Simulation summary

Task: estimate the rMS-RPBEl result for a (100)-oriented surface of Mo2RuNi [No. 139] (3.8 Å thick film) (remark: doubtful: it includes the strain energy of another functional's geometry).
Answer: surface energy 2.83 J/m²